At the HSE06 level, rhombohedral BiIrF₆ (R-3m) shows a calculated minimum direct band gap of 3.20 eV.
At the HSE06+D3 level, orthorhombic Sr₃Fe₂O₅ (Immm) shows a calculated minimum direct band gap of 2.27 eV and a D_calc of 5.38 g/cm^3.
At the PBE0 level, rhombohedral BeHfO₃ (R-3c) shows a calculated minimum direct band gap of 7.54 eV, a D_calc of 7.48 g/cm^3 and an E_hull (compound itself excluded from the hull) of 123 meV/atom.
According to HSE06, Ca2Cd2P2Te (R-3m) has a calculated minimum direct band gap of 1.81 eV and a calculated SOC-corrected band gap of 1.64 eV.
According to r²SCAN, tetragonal KNaO (P4/nmm) has a calculated minimum direct band gap of 3.13 eV.
According to HSE06, rhombohedral Ba₂NH (barium hydride nitride) (R-3m) has a calculated minimum direct band gap of 2.24 eV.
According to PBE, AgLuS2 (R-3m) has a calculated minimum direct band gap of 2.42 eV.
At the HSE06 level, orthorhombic BSF (Amm2) shows a calculated minimum direct band gap of 3.99 eV.
According to HSE06, rhombohedral LaSI (lanthanum sulfoiodide) (R-3m) has a calculated minimum direct band gap of 3.88 eV.
At the HSEsol level, orthorhombic Cs₂ZnBrCl₃ (Pnma) shows a calculated minimum direct band gap of 5.76 eV and a D_calc of 3.65 g/cm^3.
At the HSEsol level, orthorhombic K₂SrMgSb₂ (Pmc2₁) shows a calculated minimum direct band gap of 1.30 eV, a D_calc of 3.64 g/cm^3 and an E_hull (compound itself excluded from the hull) of -1 meV/atom.
At the HSE06 level, cubic Na₄SiS₄ (sodium tetrathiosilicate) (P-43m) shows a calculated minimum direct band gap of 2.59 eV.
According to HSE06, cubic Ba₂SrTeO₆ (Fm-3m) has a calculated minimum direct band gap of 5.42 eV, a calculated SOC-corrected band gap of 5.41 eV, a D_calc of 6.14 g/cm^3 and an E_hull (compound itself excluded from the hull) of 10 meV/atom.
According to PBE, orthorhombic SrSO₄ (strontium sulphate) (Cmcm) has a calculated minimum direct band gap of 5.99 eV.
According to HSE06, trigonal Cs₂PoO₃ (P-3) has a calculated minimum direct band gap of 4.65 eV.
According to r²SCAN+D4, triclinic PBr₃Cl₆ (P1) has a calculated minimum direct band gap of 2.35 eV.